{"formula": "AgPt₂Y₃", "sg": "Cmmm", "xc": "r2SCAN", "elastic constant (C11) [GPa]": 145, "elastic constant (C12) [GPa]": 78.0, "elastic constant (C13) [GPa]": 78.5, "elastic constant (C22) [GPa]": 153, "elastic constant (C23) [GPa]": 82.7, "elastic constant (C33) [GPa]": 151}
{"formula": "ZrPd3Au4", "sg": "Immm", "xc": "r2SCAN", "elastic constant (C44) [GPa]": 43.1, "elastic constant (C55) [GPa]": 63.7, "elastic constant (C66) [GPa]": 77.8}